Task: estimate the HSE06 hybrid DFT result for V(O) in hafnon (HfSiO₄) (remark: some electrons of v_O(-3) may be the host's own; shallow levels aren't counted).
Answer: minimum stable defect charge q -3 e

Q: What does r2SCAN meta-GGA give for the (110) surface of YbCu4Cd (space group F-43m) (ending in half a plane of Cu over YbCu2Cd)?
A: The vacuum work function is 4.07 eV.

Task: estimate the r²SCAN+rVV10 result for Pd1 S4 Se2 V2 (space group C2/m, #12).
Answer: E_exf per unit area 25.2 meV Å⁻², layer exfoliation energy (ΔE_exf) 79 meV/atom, single-layer electronic density of states at the Fermi energy 0.21 per eV per atom, monolayer band overlap 0.55 eV and monolayer WF 5.49 eV

Task: estimate the r²SCAN with HSE06 band edges result for N(O) in Bi2 O9 Sr4 (space group P2₁/c, #14) (on the 4e position, fractional coordinates 0.23, 0.54, 0.47).
Answer: unpaired-spin count for q = +3 0.00, unpaired-spin count for q = +2 1 and unpaired-spin count for q = -1 0.00

Task: estimate the HSE06 hybrid DFT result for the (Sc(Hf)–Sc(Hf)) defect complex in polar orthorhombic HfO₂ (space group Pca2₁, #29) (remark: the host may rearrange around Sc_Hf–Sc_Hf(+1)).
Answer: net magnetic moment of the defect with charge +1 1 Bohr magnetons

Q: What does r2SCAN meta-GGA give for the La1 N1 Pd1 Si1(100) surface (space group P4/nmm, #129) (La1 N1 Pd1 Si1-terminated, with La1 N1 Pd1 Si1 beneath)?
A: The outward displacement of the outermost La atoms relative to the slab centre is -0.23 angstrom, the outward displacement of the outermost Pd atoms relative to the slab centre is -0.04 angstrom, the outward displacement of the outermost Si atoms relative to the slab centre is 0.12 angstrom and the outward displacement of the outermost N atoms relative to the slab centre is -0.38 angstrom.

Task: estimate the HSE06 hybrid DFT result for the (103) surface of Sr8Bi4OF2 (space group I4/mmm) (ending in half a plane of SrO over Sr, from the bulk band edges).
Answer: ionization energy 2.43 eV

Task: estimate the r2SCAN meta-GGA result for the (11-20) surface of Zn3GaAlSe6 (space group R3) (ending in GaAlSe3 over Zn2Se3 and, on the other side, ending in Zn over Zn2Se3).
Answer: avg. surface energy γ_s 0.47 J m⁻², occupied surface-state level above the bulk VBM 0.82 eV and half the trace of the mean surface stress tensor (tensile positive) -0.1 N/m

Task: estimate the r2SCAN meta-GGA result for the cubic Laves phase GdFe₂(110) surface (terminated by a half layer of Fe, with GdFe beneath).
Answer: E_surf 1.55 J m⁻²

Task: estimate the HSE06 hybrid DFT result for the (Fᵢ–Hf(Si)) defect complex in alpha-quartz SiO₂ (space group P3₂21, #154) (remark: the host may rearrange around Hf_Si–F_i(0); Hf_Si–F_i can rearrange into a lower defect; F_i can rearrange into a lower defect).
Answer: association energy (isolated defects minus complex) for neutral defects 0.81 eV

Q: What does r2SCAN meta-GGA give for the In5 S8(111) surface (space group F4̄3m, #216) (terminated by a half layer of In, with In and 4 S beneath)?
A: The vacuum work function is 5.85 eV.

Q: What does r²SCAN with HSE06 band edges give for Mg(Li) in Br4 Li2 Mg1 (space group Cmmm, #65) (defect formation energy minimized over growth conditions) (remark: further charges may be stable)?
A: The formation energy (E_F = E_g/2) is -0.62 eV.

Q: What does r2SCAN meta-GGA give for the Cl4 Na2 Pd1(100) surface (space group P4/ncc, #130) (Cl-terminated, with Na beneath)?
A: The E_surf is 0.29 J m⁻².

Q: What does r²SCAN+U give for the (110) surface of CoSO4 (space group Cmcm) (ending in half a plane of Co over O)?
A: The E_surf is 0.75 J m⁻².

Q: What does r2SCAN meta-GGA give for Gd1 O4 Sr2 (space group Pbam, #55)?
A: The Gd–O nearest-neighbor distance is 2.19 angstrom and the Sr–O nearest-neighbor distance is 2.48 angstrom.

Task: estimate the r2SCAN meta-GGA result for V(S)⁰ in 3R β-CuSCN (space group R3m, #160) (μ_S at the S-rich limit).
Answer: formation energy E_f 1.26 eV